r2SCAN+D3(BJ) gives a sheet of HfTa2SnSe8 (P2/m) (2 layers) a cleavage energy E_cl of 0.38 J/m^2.

r²SCAN predicts that a neutral V vacancy (site 4 of 7) in V15Co (Cmmm) (32-atom cell) has an electronic density of states near the Fermi level (within about 0.4 eV) of 1.355 states/eV per atom.

PBEsol+SOC predicts that an indium dopant on a silicon site (InSi) in S2 Si1 (P2₁/c, No. 14) (doped with 25% indium) has a total spin moment per cell of 0.999 μB, a highest spin magnetic moment among all atomic sites of 0.277 μB and a largest magnitude of the atomic orbital moment μ_L of 0.002 μB.

HSE06 predicts that a neutral bismuth-on-strontium antisite defect (BiSr) in Bi2 O2 Sr2 Te3 (C2/m, No. 12) (27-atom cell, chemical potentials of the pure elements) (remark: doubtful: it includes the strain energy of another functional's geometry) has an E_f of 5.07 eV.

rSCAN gives an arsenic dopant on a selenium site (AsSe) (site 3 of 3) in Sb2 Se3 (P2₁/m, No. 11) (1/24 substitution) a computed ε(lowest unoccupied) − ε(highest occupied) of 0.000 eV.

vdW-DF3-opt1 predicts that Bi1 Cs2 O10 Sb1 Sr4 (C2/m, No. 12) (remark: doubtful) has a hole eff. mass (directional harmonic avg.) of 2.429 m_e.

GGA-PBEsol gives a neutral W vacancy in CoNiW2P4 (P-3m1) (32-atom cell) an electronic density of states near the Fermi level (within about 0.4 eV) of 0.353 states/eV per atom.

r²SCAN gives Ir7In (Fm-3m) an electronic density of states near the Fermi level (within about 0.4 eV) of 0.753 states/eV per atom.

r2SCAN+rVV10 gives Au2Sn3 (P63/mmc) (remark: doubtful: it includes the strain energy of another functional's geometry) a ΔE_f of -0.12 eV atom⁻¹.

r²SCAN predicts that a neutral O vacancy (1-fold site) in RbNbAsO5Cl (P4/nmm) (36-atom cell) (remark: doubtful) has a highest spin magnetic moment among all atomic sites of 1.116 μB.

GGA-PBEsol predicts that a (100) slab of beta-WB (9.5 Å thick film) has a specific surface energy of 4.03 J/m^2.

GGA-PBEsol gives the (010) surface of TaRuSi (Pnma) (5.8 Å film) an E_vac − E_F of 4.76 eV.

HSE12s predicts that a thin (010)-oriented layer of Ag1 Pt1 Y1 (about 14 Å thick, orientation given in the ordered crystal's axes, with lutetium in place of the outermost yttrium) has an electronic density of states near the Fermi level (within about 0.2 eV) of 0.350 states/eV per atom.

MS0 predicts that a silicon dopant on an arsenic site (SiAs) in As1 Mg1 Pt5 (P4/mmm, No. 123) (1/4 substitution) has an electronic density of states near the Fermi level (within about 0.4 eV) of 0.452 states/eV per atom.

r²SCAN predicts that Bi2 Co1 In6 (P6̄2m, No. 189) has a ΔE_f of 0.08 eV atom⁻¹.

PET-MAD-S 1.6 (machine-learned potential) gives CsRbAs3 (Fmmm) a cell volume per atom of 38.1 Å³/atom.

HSE06 gives P1 Pd6 S7 Y2 (R3, No. 146) (far configuration) an electronic density of states near the Fermi level (within about 0.4 eV) of 0.208 states/eV per atom.

mBEEF predicts that a (010) slab of Cr1 V1 (Cmmm, No. 65) (8.3 Å thick film) (remark: doubtful: the cell isn't fully relaxed) has a specific surface energy of 2.86 J/m^2.

r²SCAN predicts that Cd4S2TeSe (I-4) has a transverse wave speed c_T in a polycrystalline solid of 1.732 km/s and a Debye temperature from elastic wave velocities of 190.2 K.

HSE06 predicts that a (101̄0) slab of Ca2 Ir1 Mg3 (P6₃/mmc, No. 194) (5.1 Å thick film) has a computed band gap E_g of 0.00 eV.

vdW-DF2 gives O2 Sc4 Sn3 Y2 (I4/mmm, No. 139) (remark: doubtful: it includes the strain energy of another functional's geometry) a ΔE_f of -1.57 eV atom⁻¹.

r2SCAN+rVV10+SOC predicts that a neutral copper-on-tin antisite defect (CuSn) (site 2 of 3) in Au3 Cu1 Ni2 Sn6 (P3̄m1, No. 164) (calculated in a cell of 36 atoms) has an electronic density of states near the Fermi level (within about 0.4 eV) of 0.388 states/eV per atom.

GFN1-xTB (tight binding) gives C2SiGe5 (Pm) a computed band gap E_g of 0.00 eV.

Measurements on Pb3O4 (P42/mbc) find a formation enthalpy of -734.7 kJ/mol (tetragonal, 298 K). HSE06 gives Pb3O4 (P42/mbc) (remark: doubtful: it includes the strain energy of another functional's geometry) a ΔE_f of -0.96 eV atom⁻¹.